compound & symmetry & case & functional & result \\
\hline
RhCu2Zn5 & I4/mmm & - & r²SCAN+rVV10 & total magnetic moment per atom 0.00 μB/atom \\
(102) LaIr2As2 surface & P4/nmm, #129 & - & r²SCAN+rVV10 & γ_surf 1.25 J m⁻² \\
Zn2Sn2AsP3 & C2, #5 & - & HSE06 hybrid DFT & computed smallest valence-to-conduction band separation at the same k-point 1.46 eV \\
A15 Nb3Sn & Pm-3n & (110) surface, slab: large & BEEF-vdW, on RPBE's structures & BEEF-vdW-computed energy of adsorption for OH -2.14 eV \\
(13-4) HgCd7Al8Sb8Te8 surface & P1, #1 & - & r2SCAN meta-GGA & γ_surf 0.41 J m⁻² \\
Pb16AuTi15O48 & I4mm, #107 & - & HSE06 hybrid DFT & computed energy gap 1.43 eV \\
Fe3Pd8 & Cmmm & elements: metals & r2SCAN meta-GGA & lowest antisite pair formation energy 0.09 eV \\
MnSc7V8O32 & P1 & - & r²SCANh & theoretical density 4.31 g/cm³; signed distance to the hull of all other phases (positive above) 47 meV/atom \\
Ti2S & Pnnm & interstitial O & r2SCAN meta-GGA & binding energy of an extra oxygen atom to the host lattice 4.91 eV; change in cell volume induced by one extra oxygen atom 1.8 Å3; ΔM_tot of the cell on adding one O atom 0.00 μ_B \\
Ti4CN3 & Pm-3m, #221 & - & r2SCAN meta-GGA & E_form -1.73 eV atom⁻¹ \\
CoGaSn & F-43m & interstitial H & r2SCAN meta-GGA & binding energy of an extra hydrogen atom to the host lattice -0.42 eV; change in cell volume induced by one extra hydrogen atom 4.8 Å3; ΔM_tot of the cell on adding one H atom 0.00 μ_B \\
YRu3Si2 & P6/mmm, #191 & - & r2SCAN meta-GGA & volume 16.0 A^3/atom \\